Calculated properties

With LAK ΔSCF on r²SCAN geometries, we obtain for an O atom (neighbours Ga at 1.94 Å (which has 5 O), Ga at 2.09 Å (6 O), In at 2.22 Å (5 O), In at 2.24 Å (6 O)) in amorphous In-Ga mixed oxide with a molar In-to-Ga ratio of 1:1 (melt-quench model no. 5, without defects) (remark: not checked against measurements; a learned potential made the glass) a core-level O 1s binding-energy shift (relative to its element's mean in the defect-free film) of 0.34 eV. Calculations on Al_4 on F-terminated TiN(111), F filling every site of the next N layer (before reaction with the surface) with PBEsol (remark: the same calculation in r2SCAN+rVV10 missed its lab check; rests on an intact structure that is metastable against reacting with the surface; an idealized termination) yield an energy of the heaped or upright form less the flat-lying form of -0.24 eV. With HSE06, we obtain for a V$_\text{O}$-La$_\text{Al}$ pair in sapphire (aluminium oxide) (charge -1, spin 1/2, about C1 symmetry, nucleus: O with 3 Al at 1.79 to 1.90 Å and 1 La at 2.45 Å, 2.45 Å from the atom with the most spin) an isotropic ¹⁷O hyperfine coupling a of -32.6 MHz, an axial ¹⁷O hyperfine coupling b (A∥ = a + 2b) of -5.31 MHz, a quadrupole coupling eQVzz/h of ¹⁷O of 2.83 MHz, a field-gradient asymmetry η of 0.44, a net spin on the atom (in its Voronoi cell) of 0.049 electrons and a net s spin on the atom (in its PAW sphere) of 0.003 electrons. With G₀W₀@r²SCAN + r²SCAN relaxation energies, we obtain for Ag on Mg's site in MgZnO2 [Pmc21] (an ordered alloy) (remark: less sure for a partly filled d or f shell; the host's gap may be too narrow; not converged with the cell's size; not checked against measurements) a transition level above valence band (0/-1) of 2.10 eV. Calculations on As$_\text{O}$ in c-indium sesquioxide (net magnetization 1 μB (q = +4), 0 μB (q = +3)) with HISS (remark: it has rearranged away from the named sites; one charge is never the lowest (negative U); the host also self-traps holes; such values missed their lab check) yield a vertical emission energy if radiative (hole capture at charge +3) of 0.86 eV and a vertical photoionization energy (hole release from charge +4) of 3.03 eV. Calculations on an isolated system of one neutral lutetium atom and one neutral lead atom (head-on approach along the lowest potential curve found, at the stated c.m. energy) with scalar-relativistic CCSD(T) (remark: not checked against measurements; lacks spin-orbit coupling, which matters here) yield a distance of closest approach (at 1 eV) of 2.200 Å, a distance of closest approach (at 3 eV) of 2.078 Å, a distance of closest approach (at 10 eV) of 1.849 Å, a distance of closest approach (at 30 eV) of 1.585 Å and a distance of closest approach (at 100 eV) of 1.283 Å. Calculations on Ti(CH$_{3}$)Cl$_{3}$* → Ti(CH$_{2}$)Cl$_{3}$* + H* on the Al-terminated Al$_{3}$Ti(110) surface with 5.7 C$_{2}$H$_{5}$/nm² preadsorbed (slab cell with a surface area of 1.4 nm²) with optB88-vdW//rev-vdW-DF2 (remark: the same calculation in rev-vdW-DF2 missed its lab check on clean surfaces' barriers; the layer rearranges into a higher form than its reference, and a lower one may exist; a lower path may have been missed) yield an energy of the transition state relative to the gas-phase reactant of 1.64 eV. With r²SCAN+rVV10, we obtain for a substrate-free HfO$_{2}$ film with a thickness of 6 cation layers, cut parallel to the (001) plane of the polar Pca21 crystal (polar c axis, 4 H$_{2}$O adsorbed on each surface per 26 Å² cell, surfaces labeled by the as-cut polarization) (remark: not checked against measurements; the film left that phase as it relaxed, and what it became depends on the search) a magnitude of the shear excess stress per face along the cell's 5.01 Å edge of 0.21 N/m. With rev-vdW-DF2//r²SCAN+rVV10, we obtain for the reaction N2H4(g) → NH2* + NH2* (dissociative adsorption; NH2 goes to the Al adatom and NH2 to the Al rest atom) at an adatom and the nearest rest atom (bare Al and bare Al) on clean (2×2)-reconstructed AlN(0001) with aluminum adatoms (in-plane supercell area 1.00 nm²) (remark: r2SCAN+rVV10 missed its lab check on barriers) a transition-state energy (relative to the separated reactants) of -1.27 eV and a reverse barrier of 3.43 eV. With DD-r²SCAN, we obtain for a C$_\text{As}$-As$_\text{Ga}$ pair in gallium(III) arsenide (GaAs) (ground-state configuration in each charge state) a lowest principal value of the elastic dipole (positive if it expands the crystal) (charge 0) of -9.5 eV, a middle principal value of the elastic dipole (positive if it expands the crystal) (charge 0) of -9.5 eV and a highest principal value of the elastic dipole (positive if it expands the crystal) (charge 0) of -9.2 eV. With harmonic transition-state theory on RPBE//rev-vdW-DF2, we obtain for the reaction CH3OH* → CH3O* + H* on Si-terminated HfSi(210) (axes b < c < a) a log10 of the forward rate constant in s⁻¹ (200 °C) of 8.5, a log10 of the forward rate constant in s⁻¹ (300 °C) of 9.3, a log10 of the forward rate constant in s⁻¹ (400 °C) of 9.8, a log10 of the backward rate constant in s⁻¹ (300 °C, per site at unit coverages) of 2.6 and a log10 of the reaction probability per collision from the gas (300 °C) of -2.0. With harmonic transition-state theory on optB88-vdW//rev-vdW-DF2, we obtain for the dissociation of adsorbed HCHO into adsorbed CH$_{2}$ and O on (CH$_{3}$)$_{3}$CN-precovered Mo(110) (2.9 (CH$_{3}$)$_{3}$CN per nm²) (slab cell with a surface area of 1.75 nm²) (remark: the same calculation in rev-vdW-DF2 missed its lab check on clean surfaces' barriers) a log10 of the forward rate constant in s⁻¹ (200 °C) of 9.0, a log10 of the forward rate constant in s⁻¹ (300 °C) of 9.7, a log10 of the forward rate constant in s⁻¹ (400 °C) of 10.3 and a log10 of the backward rate constant in s⁻¹ (300 °C, per site at unit coverages) of -6.7.